Crystal; Case; Method; Remark; Result
surface obtained by adsorbing 3.1 HCl per nm² on the bare (111) face of bixbyite-structured Y2O3; 1.94 nm² cell; r2SCAN+rVV10; a rebuilt layer, which a real surface needn't reach; "mean Bader charge (added Cl bonded to 3 Y) -0.80 e; mean Cl-Y bond length (added Cl bonded to 3 Y) 2.884 Å"
H3PO4-mediated water attack that cleaves the Si–O bond of Si(CH3)(OH)2-OSiH3 (a molecular model of a low-κ organosilicate) in aqueous solution; 3 further explicit waters, etchant at 1 mol/L, associative path; ωB97M-V/SMD//B3LYP-D4; this method missed its lab check; "electronic energy of the reactant complex relative to the separated reactants -49.6 kJ/mol; electronic energy of the first transition state relative to the separated reactants (Si-O forms) 12.7 kJ/mol; electronic energy of the intermediate relative to the separated reactants (adduct) 12.0 kJ/mol; electronic energy of the second transition state relative to the separated reactants (Si-O breaks and 2 H transfers) 41.0 kJ/mol; electronic energy of the product complex relative to the separated reactants -25.0 kJ/mol"